PtSeTe (P3m1), Sb substituting for Te, 1 in 9
functional: DFT (PBEsol)
cell parameter a: 3.913 Å
c: 4.931 Å
mean distance between the dopant and its 3 nearest neighbours: 2.655 Å
lattice volume change on a per-atom basis: -0.181 %

SnGeN2 (Ima2)
functional: DFT (PBE)
cell parameter a: 5.709 Å
length of lattice vector b: 7.812 Å
c: 5.158 Å
mass density: 6.334 g cm⁻³
average distance from each atom to its closest neighbor: 1.979 Å
closest atom–atom distance: 1.856 Å

KNa5S6 (Amm2)
functional: DFT (LDA)
cell parameter a: 5.204 Å
length of lattice vector b: 13.17 Å
c: 7.684 Å

Hg$_{2}$Mg$_{2}$S$_{3}$Se (P3m1), Al substituting for Hg (site 1 of 2), doped with 25% aluminum
functional: DFT (PBE)
cell parameter a: 4.176 Å
c: 13.44 Å
mean distance between the dopant and its 4 nearest neighbours: 2.427 Å
lattice volume change on a per-atom basis: -2.188 %

GeC7 (P-43m)
functional: DFT (LDA)
cell parameter a: 3.820 Å

Li$_{2}$Mg$_{3}$As$_{2}$Se (P4/mmm), P substituting for Se, sublattice concentration 1/4
functional: DFT (PBEsol)
cell parameter a: 3.831 Å
c: 10.05 Å
mean distance between the dopant and its 6 nearest neighbours: 2.553 Å
lattice volume change on a per-atom basis: 0.034 %

carborundum (Cm)
functional: DFT (PBE)
cell parameter a: 10.99 Å
length of lattice vector b: 2.805 Å
c: 4.546 Å
mass density: 3.130 g cm⁻³
average distance from each atom to its closest neighbor: 1.753 Å
angle β between the conventional lattice vectors a and c: 114.4 degrees
observed: SiC (hexagonal, P63mc): density 3.17 g/cm³ (single crystal)

Cd$_{2}$Zn$_{2}$S$_{3}$Te (P3m1), Cl substituting for Te, sublattice concentration 1/4
functional: DFT (PBE)
cell parameter a: 4.078 Å
c: 13.90 Å
mean distance between the dopant and its 4 nearest neighbours: 2.746 Å
lattice volume change on a per-atom basis: -1.146 %

zinc telluride, Ga substituting for Zn, sublattice concentration 1/16
functional: DFT (r2SCAN)
cell parameter a: 6.139 Å
mean distance between the dopant and its 4 nearest neighbours: 2.775 Å
lattice volume change on a per-atom basis: 1.243 %

In$_{2}$GaAlO$_{6}$ (P$\bar{6}$m2), Cd substituting for In, sublattice concentration 1/6
functional: DFT (PBEsol)
cell parameter a: 3.301 Å
c: 12.00 Å
mean distance between the dopant and its 6 nearest neighbours: 2.265 Å
lattice volume change on a per-atom basis: 0.620 %

InGaPSb (P2221)
functional: DFT (PBE)
cell parameter a: 6.092 Å
length of lattice vector b: 6.107 Å
c: 6.045 Å

K$_{3}$TeF (R$\bar{3}$m)
functional: DFT (PBEsol)
cell parameter a: 7.374 Å
c: 9.029 Å
mass density: 3.092 g cm⁻³
average distance from each atom to its closest neighbor: 2.823 Å
average distance d$_{avg}$ from F to the 6 nearest atoms: 2.607 Å

TiCo$_{6}$Ge$_{6}$ (P6/mmm)
functional: DFT (PBE)
cell parameter a: 5.033 Å
c: 7.700 Å
mass density: 8.232 g cm⁻³
average distance from each atom to its closest neighbor: 2.444 Å
closest atom–atom distance: 2.405 Å

Co$_{3}$NiSi$_{8}$ (P$\bar{1}$), Ga substituting for Si (next to 2 Co and 2 Ni), sublattice concentration 1/24
functional: DFT (PBEsol)
cell parameter a: 3.773 Å
length of lattice vector b: 6.522 Å
c: 6.538 Å
mean distance between the dopant and its 4 nearest neighbours: 2.376 Å
lattice volume change on a per-atom basis: 0.678 %

Sn$_{3}$GeO$_{8}$ (Cmmm)
functional: DFT (PBEsol)
cell parameter a: 6.610 Å
length of lattice vector b: 6.637 Å
c: 6.268 Å

MgTaNbO$_{6}$ (P$\bar{4}$2$_{1}$m), Zr substituting for Nb, sublattice concentration 1/4
functional: DFT (r2SCAN)
cell parameter a: 4.741 Å
c: 9.253 Å
mean distance between the dopant and its 6 nearest neighbours: 2.084 Å
lattice volume change on a per-atom basis: 1.359 %